Calculated properties

MgCd2Te3 (P3m1), +2% biaxial strain in the (0001) plane, other dimensions held by GGA-PBEsol → computed smallest direct gap 0.895 eV
ordered NiGe<sub>0.25</sub>Si<sub>0.75</sub> (Pm, monoclinic) by GGA-PBE → formation energy -0.44 eV per atom
Mg<sub>3</sub>Pb<sub>3</sub>S<sub>4</sub>Se<sub>2</sub> (Cm, monoclinic) by WC → formation energy -1.04 eV per atom
Pt<sub>3</sub>Cu (Pmmm, orthorhombic), +1.2% [001] uniaxial strain by SCAN → density of states within about 0.2 eV of the Fermi level 1.297 states/eV per atom, mean Fermi velocity 2.893 10⁵ m/s